Simulation summary

The (001) surface of modified spinel magnesium orthosilicate was studied in DFT-r2SCAN (remark: may be polar), where its surface energy equals 2.19 J/m².